Q: What does MACE-MPA-0 (machine-learned potential) give for Pd2NiSiGe2 in P-4m2?
A: The C44 is 48.65 GPa and the ν_H is 0.392.

Q: What does SevenNet-l3i5 (machine-learned potential) give for Pt5CuP in P4/mmm?
A: The cell volume per atom is 15.3 Å³/atom.

Q: What does MACE-MPA-0 (machine-learned potential) give for beta-dialuminium titanium pentaoxide (ε_[001] = +2%, uniaxial)?
A: The strain energy per atom is 2.128 meV/atom and the uniaxial normal stress (compression negative) is 3.137 GPa.

Task: estimate the rVV10 result for C8O4Te2 in Pnnm (+1% (001) biaxial strain).
Answer: softest optical mode frequency at q = 0 (negative if unstable) 21.10 cm⁻¹